Q: What does AM05 give for orthorhombic Hf$_{2}$TiRu$_{3}$Fe$_{3}$Ge$_{3}$ (Imm2) (remark: doubtful: it includes the strain energy of another functional's geometry)?
A: The enthalpy of mixing ΔH$_{mix}$ from the F$\bar{4}$3m end members TiRuFeGe and HfRuFeGe is 5.523 meV/atom.